DFT results

Compound & Symmetry & System & Theory & Remark & Result \\
\hline
CdCs2SeSO6 & R3m & P = 4.5 GPa & PBEsol & doubtful & reciprocal of the direction-averaged inverse hole effective mass 2.041 m₀ \\
TaSbO5 & Cmcm & - & PBEsol & doubtful & reciprocal of the direction-averaged inverse hole effective mass 1.507 m₀ \\
AlIn2As3 & Cc & (010)-plane biaxial strain: +1% & PBEsol & doubtful: the gap is so narrow that the bands may be inverted & reciprocal of the direction-averaged inverse hole effective mass 0.049 m₀ \\
cubic boron antimonide & - & - & LDA & - & reciprocal of the direction-averaged inverse hole effective mass 0.210 m₀ \\
cadmium carbonate & Pnma & lattice parameters set to SrCO3 values & PBE & doubtful & reciprocal of the direction-averaged inverse hole effective mass 3.479 m₀ \\
YBe2N2Cl & P-6m2 & lattice parameters set to Be2ScN2Cl values & PBEsol & doubtful & reciprocal of the direction-averaged inverse hole effective mass 0.985 m₀ \\
cubic sodium tantalate & - & P = 8 GPa & r2SCAN+D3(BJ)-ATM+SOC & doubtful & reciprocal of the direction-averaged inverse hole effective mass 1.558 m₀ \\
SnSi2O6 & C2 & - & vdW-DF-cx & - & reciprocal of the direction-averaged inverse hole effective mass 2.977 m₀ \\
titanium orthosilicate & I41md & (100)-plane biaxial strain: +0.75% & PBEsol & - & reciprocal of the direction-averaged inverse hole effective mass 1.609 m₀ \\
InAgBa2O4 & P4/mmm & - & PW91 & doubtful & reciprocal of the direction-averaged inverse hole effective mass 0.643 m₀ \\
CuLi2NaO2 & I4mm & - & AM05 & doubtful & reciprocal of the direction-averaged inverse hole effective mass 2.198 m₀ \\
GaIn3Se3S & P3m1 & (0001)-plane biaxial strain: -1% & LDA & - & reciprocal of the direction-averaged inverse hole effective mass 0.136 m₀ \\
MoW2S3Se3 & - & 2D sheet, +3% in-plane biaxial strain & GLLB-SC & - & reciprocal of the direction-averaged inverse hole effective mass 1.539 m₀ \\
Zn5S2SeTe2 & R3m & - & LDA & - & reciprocal of the direction-averaged inverse hole effective mass 0.228 m₀ \\
SnHf2SiO8 & Cmm2 & - & PBE & - & reciprocal of the direction-averaged inverse hole effective mass 2.022 m₀; Hill shear modulus 111.5 GPa; Hill-averaged Young's modulus 284.4 GPa; polycrystalline Poisson's ratio ν (Hill average) 0.276; polycrystalline longitudinal sound velocity 6.856 km/s \\
Os4GeSi3 & R3 & (11-20)-plane biaxial strain: -1.5% & LDA & doubtful & reciprocal of the direction-averaged inverse hole effective mass 1.345 m₀ \\
Al3YLa2O9 & P-3m1 & - & r2SCAN+D3(BJ)-ATM & - & reciprocal of the direction-averaged inverse hole effective mass 0.858 m₀; Hill shear modulus 145.8 GPa; Hill-averaged Young's modulus 357.7 GPa; C11 430.4 GPa; C12 121.2 GPa \\
gallium(II) sulfide & P63mc & - & r2SCAN+D3(BJ)-ATM & - & reciprocal of the direction-averaged inverse hole effective mass 0.502 m₀ \\
TiHfSr2O6 & P4/mmm & P = 2.5 GPa & RPBE & doubtful & reciprocal of the direction-averaged inverse hole effective mass 1.255 m₀ \\
titanium oxyfluoride & P4/mmm & P = 1.5 GPa & PBE & doubtful & reciprocal of the direction-averaged inverse hole effective mass 0.878 m₀ \\
GeSiN2O & Cc & - & PBEsol & doubtful & reciprocal of the direction-averaged inverse hole effective mass 5.001 m₀ \\
Ta2LiKO6 & Pmm2 & - & PBE & doubtful & reciprocal of the direction-averaged inverse hole effective mass 1.701 m₀ \\
GaAlTl2Se2Te2 & - & 2D sheet & PBE & - & reciprocal of the direction-averaged inverse hole effective mass 0.234 m₀ \\
AlInSc2O6 & R3 & - & MS2 & doubtful & reciprocal of the direction-averaged inverse hole effective mass 1.832 m₀ \\